Calculations on the gas-phase dissociation TaCl3 → TaCl2 + Cl with r²SCAN-D4//ωB97X-D3(BJ) (remark: not checked against measurements; a ground state's spin is unsure) yield a bond dissociation energy at 0 K of 4.91 eV.

With ωB97M-V//ωB97X-D3(BJ), we obtain for the gas-phase dissociation CClBr2I → CBr2I + Cl (remark: not checked against measurements) a bond dissociation energy at 0 K of 2.92 eV.

Calculations on the gas-phase dissociation Hf(OMe)4(OH2) → Hf(OMe)3(OH2) + OCH3 with PBE0-D3(BJ)//ωB97X-D3(BJ) (remark: not checked against measurements) yield a bond dissociation energy at 0 K of 4.92 eV.

Calculations on gas-phase SiO(OH) fragmentation yielding SiO and OH with ωB97M-V//ωB97X-D3(BJ) (remark: not checked against measurements) yield a bond dissociation energy at 0 K of 2.48 eV.

Calculations on WF4Cl → WF3Cl + F (gas phase) with B2GP-PLYP-D3(BJ)//ωB97X-D3(BJ) (remark: not checked against measurements; a ground state's spin is unsure) yield a bond dissociation energy at 0 K of 4.84 eV.

With r²SCAN-D4//ωB97X-D3(BJ), we obtain for Nb(O)H → NbO + H (gas phase) (remark: not checked against measurements) a bond dissociation energy at 0 K of 2.67 eV.

With CCSD(T)//ωB97X-D3(BJ), we obtain for gas-phase CF3SH fragmentation yielding CF3 and SH (parent molecule: trifluoromethanethiol) (remark: not checked against measurements) a bond dissociation energy at 0 K of 3.28 eV.

With r²SCAN-D4//ωB97X-D3(BJ), we obtain for the Ag–S bond in gas-phase AgS (remark: not checked against measurements) a bond dissociation energy at 0 K of 2.44 eV.

With PBE0-D3(BJ)//ωB97X-D3(BJ), we obtain for the gas-phase dissociation SnMe3(NHtBu) → SnMe3 + NHtBu (remark: not checked against measurements) a bond dissociation energy at 0 K of 2.92 eV.

Calculations on the gas-phase dissociation Ta(OEt)2 → Ta(OEt) + OEt with ωB97M-V//ωB97X-D3(BJ) (remark: not checked against measurements; a ground state's spin is unsure; a structure keeps a stray imaginary mode) yield a bond dissociation energy at 0 K of 5.39 eV.

With CCSD(T)//ωB97X-D3(BJ), we obtain for the gas-phase dissociation W(NH3) → W + NH3 (remark: not checked against measurements; a ground state's spin is unsure) a bond dissociation energy at 0 K of 1.05 eV.

Calculations on the gas-phase dissociation IrH(PF3) → IrH + PF3 with B2GP-PLYP-D3(BJ)//ωB97X-D3(BJ) (remark: not checked against measurements; includes a large, rough spin-orbit shift) yield a bond dissociation energy at 0 K of 2.55 eV.

With B2GP-PLYP-D3(BJ)//ωB97X-D3(BJ), we obtain for gas-phase C2HCl3 fragmentation yielding CCl2 and CHCl (parent molecule: trichloroethylene) (remark: not checked against measurements; a ground state's spin is unsure) a bond dissociation energy at 0 K of 5.90 eV.

Calculations on the gas-phase dissociation HNC → CN + H (parent molecule: hydrogen isocyanide) with B2GP-PLYP-D3(BJ)//ωB97X-D3(BJ) (remark: not checked against measurements) yield a bond dissociation energy at 0 K of 4.85 eV.

Calculations on gas-phase MoCl4(OH) fragmentation yielding MoCl4 and OH with B2GP-PLYP-D3(BJ)//ωB97X-D3(BJ) (remark: not checked against measurements) yield a bond dissociation energy at 0 K of 2.62 eV.

Calculations on the gas-phase dissociation GeCl2(thf) → GeCl(thf) + Cl (thf: tetrahydrofuran) with r²SCAN-D4//ωB97X-D3(BJ) (remark: not checked against measurements) yield a bond dissociation energy at 0 K of 4.17 eV.

Calculations on the gas-phase dissociation AlMe2(OAc) → AlMe(OAc) + CH3 with ωB97M-V//ωB97X-D3(BJ) (remark: not checked against measurements) yield a bond dissociation energy at 0 K of 3.83 eV.

With r²SCAN-D4//ωB97X-D3(BJ), we obtain for gas-phase PtBr(CO) fragmentation yielding PtBr and CO (remark: not checked against measurements) a bond dissociation energy at 0 K of 3.03 eV.

With CCSD(T)//ωB97X-D3(BJ), we obtain for the gas-phase dissociation MgH(NHMe) → Mg(NHMe) + H (remark: not checked against measurements) a bond dissociation energy at 0 K of 2.98 eV.

With CCSD(T)//ωB97X-D3(BJ), we obtain for the gas-phase dissociation InF2(OH) → InF2 + OH (remark: not checked against measurements) a bond dissociation energy at 0 K of 3.50 eV.

Calculations on the gas-phase dissociation ScCl2(OiPr) → ScCl2 + OiPr with r²SCAN-D4//ωB97X-D3(BJ) (remark: not checked against measurements) yield a bond dissociation energy at 0 K of 5.08 eV.

With r²SCAN-D4//ωB97X-D3(BJ), we obtain for OsO3 → OsO2 + O (gas phase) (remark: not checked against measurements) a bond dissociation energy at 0 K of 6.38 eV.

Calculations on the gas-phase dissociation YCl2(NHMe) → YCl2 + NHMe with ωB97M-V//ωB97X-D3(BJ) (remark: not checked against measurements) yield a bond dissociation energy at 0 K of 4.04 eV.

With r²SCAN-D4//ωB97X-D3(BJ), we obtain for the gas-phase dissociation Ru(NH2)2 → Ru(NH2) + NH2 (remark: not checked against measurements; a ground state's spin is unsure) a bond dissociation energy at 0 K of 3.20 eV.

With ωB97M-V//ωB97X-D3(BJ), we obtain for the gas-phase dissociation ZnEt(OiPr) → Zn(OiPr) + C2H5 (remark: not checked against measurements) a bond dissociation energy at 0 K of 2.97 eV.

With ωB97M-V//ωB97X-D3(BJ), we obtain for the gas-phase dissociation GeMe2F2 → GeMeF2 + CH3 (remark: not checked against measurements) a bond dissociation energy at 0 K of 3.49 eV.

Calculations on TaH2 → TaH + H (gas phase) with CCSD(T)//ωB97X-D3(BJ) (remark: not checked against measurements; a ground state's spin is unsure) yield a bond dissociation energy at 0 K of 2.69 eV.

With B2GP-PLYP-D3(BJ)//ωB97X-D3(BJ), we obtain for the gas-phase dissociation Ge(vinyl)3 → Ge(vinyl)2 + C2H3 (remark: not checked against measurements) a bond dissociation energy at 0 K of 2.29 eV.

Calculations on the gas-phase dissociation NsBu2 → CH3CH2CH(CH3)NC(CH3)CH2CH3 + H (parent molecule: di-sec-butylaminyl radical) with r²SCAN-D4//ωB97X-D3(BJ) (remark: not checked against measurements) yield a bond dissociation energy at 0 K of 1.36 eV.

With B2GP-PLYP-D3(BJ)//ωB97X-D3(BJ), we obtain for the gas-phase dissociation Hf(tBu)(OMe)3 → Hf(tBu)(OMe)2 + OCH3 (remark: not checked against measurements) a bond dissociation energy at 0 K of 5.47 eV.

Calculations on the gas-phase dissociation GeHF2 → GeHF + F with B2GP-PLYP-D3(BJ)//ωB97X-D3(BJ) (remark: not checked against measurements) yield a bond dissociation energy at 0 K of 3.85 eV.

Calculations on the gas-phase dissociation SeMe(SMe) → SeMe + SMe with B2GP-PLYP-D3(BJ)//ωB97X-D3(BJ) (remark: not checked against measurements) yield a bond dissociation energy at 0 K of 2.34 eV.